Computed values

r2SCAN ΔSCF with a full core hole predicts that the Br-Si-NH-Si(O)-OCH3 dimer configuration with an applied strain of −1.9% has a Si 2p core-level shift of the left atom of 1.31 eV and a Si 2p chemical shift for the right-hand atom of 1.76 eV.
Quantum ESPRESSO (PBE, equivalent core) gives the Cl-Si-NH-Si-CH3 dimer configuration subjected to a strain of +1% a Si 2p core-level shift of the left atom of 1.25 eV.
Quantum ESPRESSO (PBE, equivalent core) gives HO–Si–CH2–Si–CH3 dimers at −1% strain a Si 2p core-level shift of the left atom of 1.07 eV and a Si 2p chemical shift for the right-hand atom of 0.65 eV.
Quantum ESPRESSO (PBE, equivalent core) gives the silicon dimer terminated by HO– (left) and –H (right) at a strain of −1% a Si 2p core-level shift of the left atom of 0.97 eV and a Si 2p chemical shift for the right-hand atom of 0.21 eV.
VASP (PBE, initial state) gives H–Si(O)(O)–Si–CCH dimers at −0.5% strain a Si 2p core-level shift of the left atom of 1.14 eV and a Si 2p chemical shift for the right-hand atom of 0.12 eV.
Quantum ESPRESSO (PBE, equivalent core) gives H3C–Si(O)(O)–Si–SH dimers at +1% strain a Si 2p core-level shift of the left atom of 2.32 eV and a Si 2p chemical shift for the right-hand atom of 0.61 eV.
Quantum ESPRESSO (PBE, equivalent core) gives H3CO–Si(O)(O)–Si–PH2 dimers at −0.5% strain a Si 2p core-level shift of the left atom of 2.99 eV and a Si 2p chemical shift for the right-hand atom of 0.43 eV.
r2SCAN ΔSCF with a full core hole gives H2N–Si–Si–NH2 dimers at +1.5% strain a Si 2p core-level shift of the left atom of 0.53 eV and a Si 2p chemical shift for the right-hand atom of 0.48 eV.
VASP (PBE, half hole) gives the HCC-Si(O)(O)-CH2-Si-H dimer configuration a Si 2p core-level shift of the left atom of 3.27 eV and a Si 2p chemical shift for the right-hand atom of 0.66 eV.
r2SCAN ΔSCF with a full core hole predicts that the H3C–Si(μ-CH2)Si–CH3 dimer structure strained by +2% has a Si 2p core-level shift of the left atom of 0.48 eV and a Si 2p chemical shift for the right-hand atom of 0.48 eV.
Quantum ESPRESSO (PBE, equivalent core) predicts that HO–Si–Si–NH2 dimers at −1% strain has a Si 2p core-level shift of the left atom of 0.95 eV and a Si 2p chemical shift for the right-hand atom of 0.64 eV.
VASP (PBE, initial state) gives H2N–Si–O–Si(NH)–Cl dimers at +0.5% strain a Si 2p core-level shift of the left atom of 0.60 eV and a Si 2p chemical shift for the right-hand atom of 1.02 eV.